| Crystal | System | Functional | Remark | Initial-state O 1s binding-energy shift (relative to its element's mean in the defect-free film) [eV] | Initial-state O 1s binding-energy shift (relative to the same atom without the defect) [eV] |
|---|---|---|---|---|---|
| amorphous oxide with a metal composition of In:Ga:Zn = 1:4:1 | O atom (bonded to 1 In and 2 Ga; 2.96 Å from the defect) at an O vacancy holding one H (charge +1; as H on metal; the missing O was bonded to 2 Ga and 1 Zn; nearest metals Ga at 1.9 Å, Ga at 1.9 Å, Zn at 2.3 Å, Zn at 3.6 Å and Zn at 3.7 Å) | r²SCAN | not checked against measurements; a learned potential made the glass; without the cell's charged background, about 0.2 eV higher per unit of positive charge; with the core hole its sign may differ | 0.24 | 0.14 |
| amorphous oxide of Ga and Zn in the atomic ratio 1:2 | O atom (bonded to 1 Ga and 3 Zn; 3.95 Å from the defect) at an O vacancy holding one H (charge +1; as H on metal; the missing O was bonded to 1 Ga and 3 Zn; nearest metals Zn at 1.8 Å, Zn at 1.9 Å, Zn at 2.8 Å, Ga at 3.0 Å and Zn at 3.2 Å) | r²SCAN | not checked against measurements; a learned potential made the glass; includes a lasting rearrangement of the glass; without the cell's charged background, about 0.2 eV higher per unit of positive charge; with the core hole its sign may differ | 0.12 | -0.16 |